First-principles data

Calculations on CuAg3Cd2Si2Te8 in C2, no. 5 with HSE06 hybrid DFT yield a mixing enthalpy with respect to I-42m Cu2CdSiTe4 and I-42m Ag2CdSiTe4 of 3.730 meV/atom.

With PBEsol+D3(BJ), we obtain for CuAgCdSiTe4 in C2, no. 5 (remark: doubtful: it includes the strain energy of another functional's geometry) a mixing enthalpy with respect to I-42m Cu2CdSiTe4 and I-42m Ag2CdSiTe4 of -1.174 meV/atom.